SrBiMn2O6 (space group I4mm, tetragonal) by r²SCAN, for the best-conducting or the mean polarisation (remark: above a zero of ε1 at 1.27 eV that is too damped to count) → first plasmon energy Ep (best-conducting or mean polarisation) 10.69 eV
TiW3N4 (space group Pm-3m) by r²SCAN, for the best-conducting or the mean polarisation (remark: above a zero of ε1 at 4.54 eV that is too damped to count) → first plasmon energy Ep (best-conducting or mean polarisation) 17.42 eV
BaY2O2 (space group I4/mmm, tetragonal) by r²SCAN+rVV10, for the best-conducting or the mean polarisation (remark: above a zero of ε1 at 0.40 eV that is too damped to count) → first plasmon energy Ep (best-conducting or mean polarisation) 11.51 eV
Y2AuSi3 (space group Fddd, orthorhombic) by r²SCAN, for the best-conducting or the mean polarisation (remark: above a zero of ε1 at 0.81 eV that is too damped to count) → first plasmon energy Ep (best-conducting or mean polarisation) 15.47 eV
Y3IrGa3 (space group Cmcm, orthorhombic), wavelength: 633, thickness: 10 by r²SCAN, for the best-conducting or the mean polarisation (remark: above a zero of ε1 at 2.70 eV that is too damped to count) → first plasmon energy Ep (best-conducting or mean polarisation) 14.50 eV
Hf4MnN2 (space group Cmcm, orthorhombic) by r²SCAN, for the best-conducting or the mean polarisation (remark: above a zero of ε1 at 1.08 eV that is too damped to count) → first plasmon energy Ep (best-conducting or mean polarisation) 18.63 eV
Zr2CN (space group R-3m) by r²SCAN, for the best-conducting or the mean polarisation (remark: above a zero of ε1 at 2.09 eV that is too damped to count) → first plasmon energy Ep (best-conducting or mean polarisation) 15.28 eV
Sc2S (space group Pnma, orthorhombic), wavelength: 633, thickness: 10 by r²SCAN, for the best-conducting or the mean polarisation (remark: above a zero of ε1 at 2.63 eV that is too damped to count) → first plasmon energy Ep (best-conducting or mean polarisation) 17.53 eV
Tm6Ni2Ga (space group Immm, orthorhombic) by r²SCAN, for the best-conducting or the mean polarisation (remark: above a zero of ε1 at 0.88 eV that is too damped to count) → first plasmon energy Ep (best-conducting or mean polarisation) 13.97 eV
Ta2B (space group I4/mcm) by r²SCAN, for the best-conducting or the mean polarisation (remark: above a zero of ε1 at 2.12 eV that is too damped to count) → first plasmon energy Ep (best-conducting or mean polarisation) 22.75 eV
IrAl3 (space group P63/mmc), wavelength: 633, thickness: 10 by r²SCAN, for the best-conducting or the mean polarisation (remark: above a zero of ε1 at 0.76 eV that is too damped to count) → first plasmon energy Ep (best-conducting or mean polarisation) 19.68 eV
UHf4N6 (space group Cmcm, orthorhombic) by r²SCAN+rVV10, for the best-conducting or the mean polarisation (remark: above a zero of ε1 at 2.30 eV that is too damped to count) → first plasmon energy Ep (best-conducting or mean polarisation) 15.39 eV